1. a-Si3N4 with 4.3 NH2/nm² and 4.3 NH/nm², reaction [C2H3O2]* + Hf(NMe2)4 → NMe2* + [C2H3O2]Hf(NMe2)3 (Hf(NMe2)4 = tetrakis(dimethylamido)hafnium) at a full inhibitor layer of acetic acid (bound by AcOH + NH2* → C2H3O2* + NH3; 4.3 per nm²), supercell area of 1.16 nm²: r²SCAN+rVV10 (remark: an unconfirmed saddle; one patch of a glass that a learned potential made; the slab has a lower form) Bader charge of the reacting Si atom at the transition state 3.17 e, Bader charge of the reacting O atom at the transition state -1.40 e, Bader charge of the reacting Hf atom at the transition state 2.46 e, Bader charge of the reacting N atom at the transition state -1.19 e
2. low-cristobalite SiO2(101) carrying 4.9 single silanol (≡Si–OH) sites per nm², etch step (*O)2SiF2 + PF3(g) → (*O)SiF3 + *OPF2 (PF3 breaking the Si-O back bond; once the site has reacted with 1 HF), in-plane cell area of 1.63 nm²: r²SCAN+rVV10 (remark: charges from the smooth valence density) Bader charge of the reacting Si atom at the transition state 3.30 e, Bader charge of the reacting O atom at the transition state -1.52 e, Bader charge of the reacting P atom at the transition state 2.23 e, Bader charge of the reacting F atom at the transition state -0.79 e